DFT results

SiO2 with the LAU topology at 385 K and 4 bar, single-component Xe by VASP (rev-vdW-DF2) => diffusion barrier height 9.22 RT, log₁₀[KH/(mmol g⁻¹ bar⁻¹)] 0.840
AlPO4 with the LAU topology at 270 K and 1 bar, single-component Kr by our DFT code (rVV10) => diffusion barrier height 4.16 RT, log₁₀[KH/(mmol g⁻¹ bar⁻¹)] 1.78